compound & symmetry & system & method & surface energy [J/m²] \\
\hline
Rh2Pt5 & C2/m & (1 1 1) slab & r2SCAN & 2.09 \\